Computed values

Formula  Symmetry  Functional  Formation energy from the elements [eV/atom]
MnCoB2  I-4m2  PBEsol  -0.5
GaIn$_{5}$P$_{5}$Sb  P3m1  PBE  -0.2
NbTaO$_{5}$  P2/m  r²SCAN  -2.9
Sn$_{4}$Cu$_{4}$NiAu$_{3}$  Amm2  SevenNet-l3i5 (machine-learned potential)  -0.1